DFT (r2SCAN) run on Al6HfMo (113) (No. 123) finished: γ_surf = 1.8 J/m^2
DFT (r2SCAN) run on GeTi3 (101) (No. 82) finished: γ_surf = 1.9 J/m^2
r2SCAN+rVV10 run on AuGa5Te8 (001) (No. 111) (remark: may be polar) finished: γ_surf = 0.3 J/m^2
DFT (r2SCAN) run on rock-salt LaO (111) finished: γ_surf = 1.1 J/m^2
DFT (r2SCAN) run on CLu5Si3 (21-32) (No. 193) finished: γ_surf = 1.5 J/m^2
DFT (r2SCAN) run on AlRhSi (100) (No. 11) finished: γ_surf = 1.1 J/m^2
DFT (r2SCAN) run on AlNiTa4 (101) (No. 124), no spin finished: γ_surf = 2.8 J/m^2
DFT (r2SCAN) run on MgZn2-type Tc2Zr (10-13) finished: γ_surf = 2.6 J/m^2
DFT (r2SCAN) run on zircon-type LuO4V (100) finished: γ_surf = 0.7 J/m^2
r2SCAN+rVV10 run on Be2Ti (11-22) (No. 191) finished: γ_surf = 2.6 J/m^2
DFT-PBEsol run on La3OTi (110) (No. 221) (remark: perhaps lowered by a distortion) finished: γ_surf = 1.1 J/m^2
DFT (r2SCAN) run on Nb5W4 (001) (No. 139) finished: γ_surf = 2.7 J/m^2
DFT (r2SCAN) run on Au9In2La3 (013) (No. 71) (remark: perhaps lowered by a distortion) finished: γ_surf = 0.9 J/m^2
DFT (r2SCAN) run on Ni3Sn (P63/mmc), (10-10) surface, no spin finished: γ_surf = 1.5 J/m^2
DFT-PBEsol run on N4O2Zr9 (01-13) (No. 165) finished: γ_surf = 2.2 J/m^2
DFT-PBEsol run on Al3TaZr4 (321) (No. 140) finished: γ_surf = 2.0 J/m^2
DFT (r2SCAN) run on KLi3SiO4 (I4/m), (110) surface, another cut (remark: may be polar) finished: γ_surf = 1.2 J/m^2
r2SCAN+rVV10 run on CuHf3O (130) (No. 63) finished: γ_surf = 2.0 J/m^2
DFT (r2SCAN) run on AlGa2InO6 (013) (No. 33) (remark: may be polar) finished: γ_surf = 1.5 J/m^2
DFT (r2SCAN) run on TcCd11As24 (C222), (110) surface finished: γ_surf = 0.4 J/m^2
DFT (r2SCAN) run on CoFeSi (013) (No. 62) finished: γ_surf = 1.8 J/m^2
DFT (r2SCAN) run on La3PtSn3 (10-1) (No. 12) finished: γ_surf = 0.8 J/m^2
DFT (r2SCAN) run on AcCu2Zn9 (211) (No. 141) finished: γ_surf = 1.3 J/m^2
DFT (r2SCAN) run on Au7Rb3 (201) (No. 65) finished: γ_surf = 0.4 J/m^2
DFT (r2SCAN) run on 1:2 ordered perovskite Ba3MgO9Ta2 (01-12) finished: γ_surf = 1.0 J/m^2
r2SCAN+rVV10 run on Rh3Y (0001) (No. 194) finished: γ_surf = 2.2 J/m^2
r2SCAN+rVV10 run on Au2Bi4Tl (210) (No. 136) finished: γ_surf = 0.5 J/m^2
DFT (r2SCAN) run on O6PtSr4 (11-20) (No. 167) finished: γ_surf = 0.9 J/m^2
RPBE run on Cu3Pd13S7 (01-12) (No. 160) finished: γ_surf = 0.8 J/m^2
DFT (r2SCAN) run on CuPd5S8 (310) (No. 216) finished: γ_surf = 0.7 J/m^2
r2SCAN+rVV10 run on Zn2TeSe (P-4m2), (110) surface finished: γ_surf = 0.6 J/m^2
DFT (r2SCAN) run on CNSc4 (100) (No. 10) finished: γ_surf = 1.2 J/m^2